Calculated properties

Crystal & Space group & Method & Strongest infrared line [cm-1] & Strongest infrared line's intensity [km/mol] & Total infrared intensity [km/mol] & Highest polar longitudinal frequency [cm-1] \\
\hline
Fe2O2(TeO3) & P2_1/c & r2SCAN+U and HSE06 & 479 & 1165 & 8132 & 789 \\